Simulation summary

With PBEsol, we obtain for In3 La5 [C2/c, no. 15] an electronic DOS in a window of about ±0.4 eV centered on the Fermi energy of 1.191 states/eV per atom.

With r2SCAN, we obtain for CuMo7N8 [P3m1] (far pair) an electronic DOS in a window of about ±0.4 eV centered on the Fermi energy of 0.424 states/eV per atom and a pairwise interaction energy ΔE_int (positive = repulsive) of 0.173 eV.

With vdW-DF-cx, we obtain for the (1 0 0) surface of Bi1 Cu1 O3 [Pnma, no. 62] (film thickness 6.6 Å) a calculated bandgap of 0.00 eV.

Calculations on the (1 1 0) surface of Ga1 Pt1 V1 [I4mm, no. 107] (film thickness 7.8 Å) with r2SCAN yield an average nearest-neighbour interatomic distance of 2.544 Å, a z_max − z_min of the slab's atomic positions of 6.465 Å and a minimum distance between any two atoms of 2.527 Å.

With SG4, we obtain for the (11-20) surface of KBiSTe [R3m] (6.4 Å film) a valence band maximum below the vacuum level of 4.21 eV.

With r2SCAN, we obtain for substitutional Bi on the Si site (Bi(Si)) in Co2 Pd1 Si2 [P4/mbm, no. 127] (1/12 substitution) an electronic DOS in a window of about ±0.4 eV centered on the Fermi energy of 0.521 states/eV per atom.

Calculations on Al1 C1 Zr2 [Cmcm, no. 63] with SOGGA yield an electronic DOS in a window of about ±0.4 eV centered on the Fermi energy of 0.418 states/eV per atom.

With HISS, we obtain for the (10-10) surface of N2 Sc1 Zr1 [R-3m, no. 166] (film thickness 9.2 Å) a calculated bandgap of 0.00 eV.